the [In(C<sub>2</sub>H<sub>8</sub>N<sub>2</sub>)(H<sub>2</sub>O)<sub>4</sub>]3+ cation in aqueous media (octahedral, singlet, ligand bound by 2 amine N; ligand, in any protonation state: ethylenediamine) was studied in B3LYP-D4/C-PCM with 12 explicit outer waters, where its d<sub>av</sub>(In–N_amine) equals 2.256 Å, its average In–O distance to the coordinated water molecules equals 2.223 Å, its n<sub>HB</sub> donated to outer-shell waters equals 11 and its number of H-bonds accepted from outer-shell waters equals 3.
Within B3LYP-D4/C-PCM with 12 explicit outer waters, the [In(C<sub>4</sub>H<sub>13</sub>N<sub>3</sub>)(H<sub>2</sub>O)<sub>3</sub>]3+ cation in aqueous media (octahedral, singlet, ligand bound by 3 amine N; ligand, in any protonation state: diethylenetriamine) is found to have a d<sub>av</sub>(In–N_amine) of 2.274 Å, an average In–O distance to the coordinated water molecules of 2.227 Å, a n<sub>HB</sub> donated to outer-shell waters of 9 and a number of H-bonds accepted from outer-shell waters of 3.
Within B3LYP-D4/C-PCM with 12 explicit outer waters, the [In(C<sub>2</sub>H<sub>7</sub>NO)(OH)(H<sub>2</sub>O)<sub>3</sub>]²⁺ complex in water (octahedral, singlet, ligand bound by 1 alcohol OH and 1 amine N, protonated at coordinated alcohol O; ligand, in any protonation state: ethanolamine) (remark: a species may have a lower form) is found to have a d<sub>av</sub>(In–N_amine) of 2.240 Å, a mean bond length from In to the ligand's alcohol OH of 2.267 Å, a ⟨r(In–O<sub>OH</sub>)⟩ of 2.103 Å, an average In–O distance to the coordinated water molecules of 2.237 Å, a n<sub>HB</sub> donated to outer-shell waters of 10 and a number of H-bonds accepted from outer-shell waters of 4.